- aqueous [Fe(C<sub>3</sub>H<sub>7</sub>NO<sub>2</sub>)(OH)(H<sub>2</sub>O)<sub>4</sub>]²⁺ ion, octahedral, sextet, ligand bound by 1 carboxyl O, protonated at amine N; ligand, in any protonation state: β-alaninate: B3LYP-D4/C-PCM with 12 explicit outer waters ⟨r(Fe–O_carboxyl)⟩ 2.044 Å, average Fe–OH bond length 1.870 Å, ⟨r(Fe–OH2)⟩ 2.095 Å, count of donated hydrogen bonds to outer-sphere water 9, number of hydrogen bonds accepted from outer-sphere water molecules 2